DFT-PBE run on monoclinic Cr3Se4 (space group C2/m), -1% uniaxial strain along [010] finished: cell volume per atom = 19.9 Å3/atom